crystal; space group; system; functional; result
CsCl-type ScAg; -; at 7.5 GPa; r2SCAN meta-GGA; intrinsic resistivity at 300 K 17.4 μΩ-cm
HfSiC2; R3m; +2.4% biaxial strain in the (0001) plane; r2SCAN meta-GGA; (0001) out-of-plane strain -1.240 %